DFT results

PBE+D3(BJ) predicts that Al₈Se₇S (P3m1) has a heat of formation of -0.7 eV per atom.

SevenNet-l3i5 (machine-learned potential) predicts that KAuRe2O8 (I-4) has a heat of formation of -1.4 eV per atom.

SevenNet-0 (machine-learned potential) predicts that Ti₄Al₂CN (P3̄m1) has a heat of formation of -1.0 eV per atom.

DFT-LDA predicts that CdHfBr₆ (R3) (remark: doubtful: it includes the strain energy of another functional's geometry) has a heat of formation of -1.5 eV per atom.

DFT-LDA predicts that GeZnO₂ (P4/nmm) (remark: doubtful: it includes the strain energy of another functional's geometry) has a heat of formation of -1.3 eV per atom.

MACE-MPA-0 (machine-learned potential) gives TiNb (Pm3̄m) a heat of formation of 0.1 eV per atom.

LAK predicts that VSnO₄ (Cmmm) (remark: doubtful: it includes the strain energy of another functional's geometry) has a heat of formation of -2.3 eV per atom.

DFT (PBE) gives BaSrHf2O6 (I-42m) (remark: doubtful: it includes the strain energy of another functional's geometry) a heat of formation of -3.4 eV per atom.

DFT-LDA gives MgMnSeTe (Pmm2) (remark: not the ground state) a heat of formation of -0.4 eV per atom.

DFT-LDA predicts that In₄Ga₃AlN₈ (P3m1) (remark: doubtful: it includes the strain energy of another functional's geometry) has a heat of formation of -0.5 eV per atom.

r2SCAN meta-GGA gives Ru₂CoNiSi₈ (R3m) (remark: doubtful: it includes the strain energy of another functional's geometry) a heat of formation of -0.3 eV per atom.

DFT-LDA predicts that SnZnO₂ (P4mm) has a heat of formation of -1.2 eV per atom.

AM05 gives NbTiSi₄ (Amm2) (remark: doubtful: it includes the strain energy of another functional's geometry) a heat of formation of -0.6 eV per atom.

DFT-LDA gives Mg₂PbSnS₄ (Cmmm) a heat of formation of -0.9 eV per atom.

PBE+D3 predicts that zincblende zinc monosulfide (F4̄3m) has a heat of formation of -0.9 eV per atom. As measured, ZnS (F-43m) has a formation enthalpy of -202.9 kJ/mol (sphalerite, 298 K).

DFT (PBEsol) gives CoNi₇SiGe₇ (Cm) a heat of formation of -0.4 eV per atom.